Simulation summary

With r2SCAN, we obtain for Ti₇Zn₂In₃ (space group Fmmm) a C11 of 205 GPa, a C12 of 71.9 GPa, a C13 of 30.4 GPa, a C22 of 148 GPa, a C23 of 81.1 GPa and a C33 of 199 GPa.
With r2SCAN, we obtain for Sc₄ZrCo (space group P4/mmm) an interband ε_2 at 0.5 eV of 46, an interband ε_2 at 0.75 eV of 42, an interband ε_2 at 1 eV of 37, an interband ε_2 at 1.25 eV of 28, an interband ε_2 at 1.5 eV of 19 and an interband ε_2 at 2 eV of 15.